Simulation summary

r²SCAN+U run on NaIn2WF8 [C2/m] finished: effective mass of electrons at an angle of 12° to the crystallographic c axis = 0.31 m0, mn* at 12° to the bc-plane normal = 2.7 m0, electron effective mass along b = 12 m0
r²SCAN shifted to the HSE06 gap + spin-orbit coupling run on BiCl3 (bismuth chloride) [No. 162] finished: threshold energy for direct absorption of 1 per micrometer = 3.11 eV, calculated absorption onset relative to the band gap = 0.10 eV, threshold energy for direct absorption of 10 per micrometer = 3.47 eV, coefficient of direct absorption for 589 nm light = 0.00 per μm, photovoltaic efficiency limit of a 0.5 μm film from direct optical transitions = 3.5 %
r²SCAN shifted to the HSE06 gap run on GaO (gallium monoxide) [No. 71] finished: refractive index n (λ → ∞) = 2.05, ε∞ = 4.22, n(589 nm) = 2.13, birefringence Δn at long wavelengths = 0.120, Δn at 589 nm = 0.169, νd = 19
r²SCAN+rVV10 run on Ca1 Ce2 Cs2 Se6 [No. 12] finished: elastic stiffness C11 = 56.9 GPa, elastic stiffness C12 = 18.7 GPa, elastic stiffness C13 = 16.6 GPa, elastic stiffness C22 = 52.9 GPa, elastic stiffness C23 = 14.9 GPa, elastic stiffness C33 = 45.9 GPa